DFT results

Within r2SCAN+rVV10 in VASP, Hf(NMe2)4 adsorbed on bare θ-TaN(0001), ending in Ta (intact molecule, surface coverage 1.12 nm^-2) (remark: this method missed its lab check; the surface is metastable, as it has a lower form; at best metastable, as a reacted form is lower in r2SCAN+rVV10) is found to have a binding energy to the surface (negative if bound) of -4.11 eV.